First-principles data

the Co5Se8(001) surface (F-43m, cubic) (slab thickness = 9.7 Å) was studied in r2SCAN-L, where its workfunction equals 5.05 eV.
A thin film exposing the (010) face of Al5Fe6Mn (approximately 12 Å thick, {110} in cubic notation, with tin replacing the outermost aluminum) was studied in DFT (PBEsol), where its workfunction equals 4.15 eV.
the NbSi(001) surface (P213, cubic) (slab thickness = 7.5 Å) was studied in HSE12s+SOC, where its workfunction equals 3.98 eV.
A thin film exposing the (110) face of Al5CuRu4 (approximately 9 Å thick, {310} in cubic notation, with nickel replacing the outermost ruthenium) was studied in DFT (r2SCAN), where its workfunction equals 4.31 eV.
A thin film exposing the (001) face of BRh2 (thickness ≈ 8 Å, Ru substituted for the outermost Rh) was studied in DFT (PBEsol), where its workfunction equals 5.13 eV.
the CuNbTe2(001) surface (P21/m, monoclinic) (slab thickness = 20.6 Å) was studied in HISS, where its workfunction equals 4.41 eV.
The (100) surface of Au4Cu3 (I4/mmm) (4.4 Å film) was studied in optPBE-vdW, where its workfunction equals 4.88 eV.
Within DFT (PBEsol), the CuIrTi4(110) surface (P4/mmm, tetragonal) (slab thickness = 8.5 Å) is found to have a workfunction of 4.14 eV.
The (010) surface of Ba3Au4Cu2 (C2/m) (6.9 Å film) was studied in hybrid DFT (HSE06), where its workfunction equals 2.84 eV.
the Ca3Cu4Si2(010) surface (C2/m, monoclinic) (slab thickness = 8.0 Å) was studied in SG4, where its workfunction equals 3.60 eV.
the AgBiSn2(001) surface (Cmcm, orthorhombic) (slab thickness = 12.8 Å) was studied in DFT (PBEsol), where its workfunction equals 4.19 eV.
Within DFT (PBEsol), the AlIn2N3(11-20) surface (P-3m1, trigonal) (slab thickness = 4.7 Å) is found to have a workfunction of 4.56 eV.
A (311)-oriented surface of barium hexaboride (BaB6) (Pm-3m, cubic) (slab thickness = 6.4 Å) was studied in hybrid DFT (HSE06), where its workfunction equals 3.40 eV. In experiments on BaB6 (Pm-3m), the work function is 3.4 eV (thermionic emission).
Within hybrid DFT (HSE06), the (010) surface of Mn2Co3Al (Cmmm) (5.9 Å film) (remark: doubtful) is found to have a workfunction of 4.03 eV.
Within DFT (PBEsol), the CoNi5(110) surface (P4/mmm, tetragonal) (slab thickness = 5.2 Å) is found to have a workfunction of 5.03 eV.
The (11-20) surface of Mg3TiRh4 (R-3m) (6.5 Å film) was studied in DFT (PBEsol), where its workfunction equals 4.40 eV.
Within hybrid DFT (HSE06), the AuCu(110) surface (Pm-3m, cubic) (slab thickness = 6.5 Å) is found to have a workfunction of 4.81 eV.
The Al_{Co} defect in a sheet of CoPtSe4 (1 out of 6) was studied in DFT (PBEsol), where its workfunction equals 5.51 eV.
the BaCa2Sn(001) surface (Cmcm, orthorhombic) (slab thickness = 13.5 Å) was studied in DFT (r2SCAN), where its workfunction equals 2.39 eV.
A thin film exposing the (110) face of AlMn2Mo (thickness ≈ 8 Å, Ga substituted for the outermost Al) was studied in DFT (PBEsol), where its workfunction equals 4.78 eV.
A thin film exposing the (100) face of Ag5Au4In (slab thickness of about 7 Å, indexed in the ordered cell, Ag atoms nearest the surface replaced with Pt) was studied in DFT (PBEsol) (remark: doubtful), where its workfunction equals 5.11 eV.
Within hybrid DFT (HSE06), a sheet of Hf2TaSSe5 is found to have a workfunction of 4.90 eV.
The (100) surface of TaRu2Ge (I4/mmm) (10.3 Å film) was studied in DFT (PBEsol), where its workfunction equals 4.58 eV.
Within HISS, the Al3La3Si2Zn(10-10) surface (P-62m, hexagonal) (slab thickness = 6.2 Å) is found to have a workfunction of 2.50 eV.